{"compound": "ZrTeS4", "space_group": "P2/m", "system": "sheet, 3 layers", "method": "rVV10", "remark": "doubtful", "effective mass of electrons [m_0]": 0.38}
{"compound": "LaZnNiGe2(100) surface", "space_group": "No. 119", "system": "4.1 Å thick film", "method": "DFT (PBEsol)", "electronic DOS in a window of about ±0.2 eV centered on the Fermi energy [states/eV per atom]": 0.422}
{"compound": "ordered ReS0.5Te1.5", "space_group": "No. 2", "method": "rVV10", "E_f [eV atom⁻¹]": -0.18}
{"compound": "Ni", "space_group": "Fm-3m", "system": "Hf substituting for Ni, 1 in 27", "method": "DFT (PBEsol)", "substitution energy E_sub [eV]": -1.16}